First-principles data

SCAN0 run on AlIn3Sc4N8 (Pmm2, #25), Vac_{N}^0 (site 3 of 6), supercell size: 32 atoms (remark: doubtful) finished: theoretical widest band gap in the vicinity of the Fermi level = 0.746 eV, total spin moment per cell = 0.500 Bohr magnetons, largest atomic spin magnetic moment = 0.105 Bohr magnetons
AM05 run on SnAg2Au (P4/mmm, #123) finished: mean density of states in a window of roughly ±0.4 eV centred on EF = 0.312 states/eV per atom
PBEsol run on Ge3Si2C (I-4m2), (100) surface, 7.4 Å film, hydrogen-capped finished: IP = 3.98 eV
N12 run on K2NiF4-type RuSr2O4, N_{O} (next to 1 Ru), site fraction 1/20 (remark: doubtful: it includes the strain energy of another functional's geometry) finished: substitutional energy = 4.25 eV
WC run on Ti6CBi2 (I4/mmm), (101) surface, 14.5 Å film (remark: doubtful: the average over energy may be far from the value at the Fermi level itself, and can even change the other way) finished: mean density of states in a window of roughly ±0.2 eV centred on EF = 1.107 states/eV per atom
r2SCAN+rVV10 run on CrAgSrSe3 (P21/m, #11), Se_{Ag}^0, supercell size: 24 atoms (remark: doubtful: the moment doesn't fit the electron count, so bands are partly filled on this k-mesh) finished: total spin moment per cell = 12.33 Bohr magnetons, largest atomic spin magnetic moment = 3.160 Bohr magnetons
HSE03 run on Y3N2 (R-3m), (11-20) surface, 3.5 Å film (remark: doubtful: it includes the strain energy of another functional's geometry) finished: surface energy γ = 0.93 J m-2
PBEsol run on Ga2Fe5Mn5 (C2/m, #12) (remark: doubtful) finished: unit-cell parameter a = 10.72 angstrom, lattice constant b = 3.556 angstrom, cell length c = 7.838 angstrom, β (conventional cell) = 117.1 degrees
PBEsol run on SnSi3C2Ge2 (P3m1, #156), Vac_{Sn}^0 (site 2 of 2), pure-element reservoirs, 48-atom supercell finished: formation energy = 0.23 eV
r2SCAN run on Ti2PS2 (R-3m, #166), freestanding sheet, 1L nanosheet (remark: doubtful: it includes the strain energy of another functional's geometry) finished: E_f = -1.39 eV atom⁻¹
r2SCAN+SOC run on RhLaSr2 (R3m, #160) finished: E_f = -0.32 eV atom⁻¹
r2SCAN run on YScZn6 (P4/mmm), Au substituting for Zn (next to 2 Sc, 2 Y and 10 Zn), 1 in 24 finished: mean density of states in a window of roughly ±0.4 eV centred on EF = 0.264 states/eV per atom
r2SCAN run on BaMgZn2Ga2 (P-3m1), neutral Ga vacancy, 24-atom cell finished: mean density of states in a window of roughly ±0.4 eV centred on EF = 0.416 states/eV per atom
PBEsol run on fluorite-type Sn2Pt, Lu_{Sn}, site fraction 1/16 finished: substitutional energy = -1.67 eV
PET-OMAD-S (machine-learned potential) run on V3Nb5C3N5 (P3m1, #156) finished: bulk elastic modulus = 293 GPa
PET-OMAD-S (machine-learned potential) run on Ga2PdPtCa (P4/nmm, #129) (remark: without LO-TO splitting) finished: maximum zone-center phonon frequency (no LO-TO splitting) = 238 cm^-1
PBEsol run on Mg5Rh6Cu (Immm), (001) surface, 19.4 Å film finished: surface energy γ = 1.71 J m-2
HISS run on Hf3Ti2TaN6 (C2/m), (010) surface, 14.0 Å film finished: mean density of states in a window of roughly ±0.2 eV centred on EF = 0.289 states/eV per atom
MACE-MPA-0 (machine-learned potential) run on Sc6Al2O (Fm-3m), C substituting for O, 1 in 4 finished: substitutional energy = 4.19 eV
HSE06 run on MoNaF6(001) surface (Fm-3m, #225), film thickness 4.2 Å finished: largest atomic spin magnetic moment = 0.600 Bohr magnetons
MACE-MPA-0 (machine-learned potential) run on CuCo3 (R-3m, #166) finished: Voigt–Reuss–Hill shear modulus = 87.38 GPa, isotropic Young's modulus in the Voigt–Reuss–Hill (VRH) scheme = 226.9 GPa, C11 = 334.6 GPa, C12 = 134.7 GPa, C13 = 98.46 GPa, C33 = 358.4 GPa
r2SCAN run on Au5Ta(10-10) surface (P-62m, #189), film thickness 12.8 Å finished: mean density of states in a window of roughly ±0.2 eV centred on EF = 0.565 states/eV per atom
PBEsol run on IrBa3O6(010) surface (C2/m, #12), film thickness 12.0 Å (remark: not the ground state) finished: net magnetization = 0.28 μB per atom
r2SCAN run on WCoMg2O6 (R3, #146), Vac_{O}^0 (site 1 of 2), supercell size: 40 atoms finished: total spin moment per cell = 10 Bohr magnetons, largest atomic spin magnetic moment = 2.580 Bohr magnetons